Computed values

PET-OMat-S (machine-learned potential) run on MgMnSn [P4/nmm] (remark: without LO-TO splitting) finished: top zone-centre optical mode = 224 cm⁻¹
DFT (PBEsol) run on Fr2CuAgTiS4 [C222], -2% uniaxial strain along [010] (remark: without LO-TO splitting) finished: top zone-centre optical mode = 422 cm⁻¹
DFT (PBEsol) run on rhombohedral ordered In0.2Ga0.8P0.4As0.6 [R3m, No. 160], under an applied pressure of 2 GPa (remark: without LO-TO splitting) finished: top zone-centre optical mode = 378 cm⁻¹
DFT (PBEsol) run on double perovskite MgLa2GeO6, +3% uniaxial strain parallel to [11-20] (remark: without LO-TO splitting) finished: top zone-centre optical mode = 688 cm⁻¹
MACE-MPA-0 (machine-learned potential) run on orthorhombic Mn2SnSe4 [Cmmm, No. 65] (remark: without LO-TO splitting) finished: top zone-centre optical mode = 205 cm⁻¹
DFT (PBEsol) run on trigonal CaMg2Bi2 [P-3m1, No. 164], biaxial ε∥ = +0.75%, (0001) plane (remark: without LO-TO splitting) finished: top zone-centre optical mode = 231 cm⁻¹
HISS run on CrB-type YSi [Cmcm] (remark: without LO-TO splitting) finished: top zone-centre optical mode = 357 cm⁻¹
r2SCAN meta-GGA run on monoclinic K3AlGa2O6 [C2/m, No. 12] (remark: without LO-TO splitting) finished: top zone-centre optical mode = 586 cm⁻¹